Simulation summary

Crystal & Space group & Case & Functional & Surface energy [J m⁻²] \\
\hline
Rb$_2$NbF$_2$Br$_4$ & C2/m & (110) facet, 11.9 Å thin film & WC & 0.1 \\
NbNi3 & P63/mmc & (0001) surface, 4.3 Å film & PBEsol & 2.3 \\
HfTi2N & Cmmm & (100) surface, 6.8 Å film & PBEsol & 2.1 \\
CdZn$_2$STe$_2$ & Imm2 & (100) facet, 12.6 Å thin film & PBEsol & 0.3 \\